DFT results

Crystal & Symmetry & Case & Theory & Result \\
\hline
Mo2IrNi & Pmmm & - & DFT (PBEsol) & incompressibility 300 GPa \\
Mg3CdSe4 & R-3m & on the lattice of Mg3ZnSe4 & hybrid DFT (HSE06) & theoretical direct gap E_g,dir 2.457 eV \\
SnPtS4 & P-3m1 & external pressure of 2 GPa & rev-vdW-DF2 & volume per atom 19.6 Å^3/atom \\
Sn2Sb3As3 & Fmm2 & - & hybrid DFT (HSE06) & formation energy from the elements 0.02 eV/atom \\